AgSn2 [Fm-3m], on the lattice of CuSn2 by PET-OMat-S (machine-learned potential) -> lowest optical phonon frequency at Γ (imaginary shown as negative) 108.9 cm^-1
tetragonal CoNb2 [I4/mcm, #140], -1.5% biaxial strain in the (110) plane by PBEsol (remark: without LO-TO splitting) -> highest Γ-point phonon frequency 339 cm^-1
BaSrAsI [R3m] by optB88-vdW -> heat of formation -1.72 eV atom⁻¹
monoclinic AgCuFr2S3O [Cm, #8] by r2SCAN (remark: doubtful) -> directional harmonic mean hole mass ⟨1/mh*⟩⁻¹ 2.320 m0
monoclinic PbSr2O4 [P21/m, #11] by HSE06 -> average electron effective mass 0.51 m0
orthorhombic MoTiW2Se8 [Pmm2, #25] by r2SCAN+rVV10 -> a-axis length 3.331 Å, unit-cell parameter b 12.97 Å, lattice parameter c 5.818 Å, mass density 7.550 g/cc, average nearest-neighbour interatomic distance 2.530 Å, shortest Ti–neighbor distance in the first coordination shell 2.520 Å
orthorhombic SbO2At [Cmcm, #63], +2% biaxial strain in the (001) plane, other dimensions held by r2SCAN+D3(BJ) -> lowest optical phonon frequency at Γ (imaginary shown as negative) -37.35 cm^-1
AlB2-type TiB2 [P6/mmm], +2.4% biaxial strain in the (10-10) plane, other dimensions held by HSE06 -> lowest optical phonon frequency at Γ (imaginary shown as negative) 486.3 cm^-1
hexagonal AlB2 [P6/mmm, #191], -1.2% uniaxial strain along [11-20] by SG4 -> volume 8.3 A^3/atom
RbTe [Pbam] by LDA -> volume 35.4 A^3/atom
orthorhombic CuRuLaCa [Amm2, #38] by PBEsol (remark: without LO-TO splitting) -> highest Γ-point phonon frequency 201 cm^-1
tetragonal Ni3Nb2Mg [P4/mmm, #123] by PET-OMAD-S (machine-learned potential) -> lowest optical phonon frequency at Γ (imaginary shown as negative) 87.53 cm^-1
NiSiP2 [P-4m2] by PBEsol -> volume 16.5 A^3/atom
trigonal AlIn2NP2 [P3m1, #156] by r2SCAN -> volume 20.2 A^3/atom
NaK2P [Fm-3m] by PET-MAD-S 1.6 (machine-learned potential) (remark: without LO-TO splitting) -> highest Γ-point phonon frequency 166 cm^-1
orthorhombic MoZr3N4 [Pmm2, #25] by rVV10 (remark: doubtful: it includes the strain energy of another functional's geometry) -> heat of formation -1.36 eV atom⁻¹